[r²SCAN] BaBi₂Cu₂ (No. 129): volume = 25.6 Å³ per atom
[mTASK] NaAgTe (F-43m): mean electron mass = 0.17 electron masses
[r2SCAN+SOC] V3MoRu2 (P4/mmm): density of states within about 0.2 eV of the Fermi level = 0.906 states/eV per atom
[r²SCAN] Ag₃BiInSn (No. 146): density = 9.349 g/cm³, mean distance to the nearest neighbour = 2.970 Å, lattice constant a = 5.884 Å, lattice constant c = 13.62 Å, mean distance from the Ag site to its 8 nearest neighbours = 2.999 Å
[BEEF-vdW] Nb2MoZn (P4/mmm), -0.75% uniaxial strain along [110]: density of states within about 0.2 eV of the Fermi level = 0.519 states/eV per atom, energy relative to the unstrained cell = 0.626 meV/atom, uniaxial stress, positive in tension = -1.518 GPa
[HSE] Au₂F₈LiNa (No. 12), biaxially strained by +1.2% in the (001) plane: calculated band gap = 4.54 eV
[r²SCAN] MoW (No. 12): density = 14.72 g/cm³, mean distance to the nearest neighbour = 2.731 Å, lattice constant a = 9.480 Å, lattice constant b = 4.469 Å, lattice constant c = 5.472 Å, β of the conventional cell = 125.2 °
[PET-OMAD-S+D3(BJ) (machine-learned potential)] Al₆As₅Sb (No. 21): energy of formation = -0.29 eV per atom
[r²SCAN] Cu₄SSe₇Sn₂Zn₂ (No. 1): mean distance from Se to its 4 nearest neighbours = 2.470 Å
[TM] In2GaBP3Sb (Amm2) (remark: doubtful: the cell isn't fully relaxed): calculated band gap = 0.35 eV
[DD-r2SCANH] AlAs₄Ga₅P₂ (No. 146), +3.6% uniaxial deformation along [1-100]: calculated smallest direct gap = 1.416 eV
[PBEsol+DMFT] AuCa₂Co₃ (No. 166), biaxially strained by -2% in the (10-10) plane: largest lasting moment of a d shell in the paramagnet = 0.868 μB, largest instantaneous moment of a d shell = 1.568 μB, mass enhancement of the quasiparticles = 2.984